{"formula": "polar orthorhombic (Pca21) HfO2 with Ba on 3.12% of the cation sites and compensating vacancies on 1.56% of the O sites", "case": "(111) film at 0% biaxial strain, one quasi-random Hf31BaO63 cell, uniform polarization reversal with oxygen crossing the cation planes, through Pbcm", "xc": "r²SCAN+rVV10", "remark": "this method missed its lab check; real films switch at far lower fields", "ideal coercive field from the steepest point of the switching energy profile, forward [MV/cm]": 20.0, "intrinsic coercive field from the maximum slope of the switching path, backward [MV/cm]": 18.2}